DD-PBE0 on HSE06 geometries predicts that the S_C–Va_C center in cubic diamond (carbon) (charge -1, spin 1/2, about D3d symmetry, nucleus: C with 4 C at 1.53 to 1.55 Å, 4.08 Å from the atom with the most spin, mean of 12 alike) has a carbon-13 contact hyperfine coupling of 4.33 MHz, a b(¹³C) (where A∥ = a + 2b) of 0.41 MHz and an atomic spin population (Voronoi partitioning) of 0.003 electrons.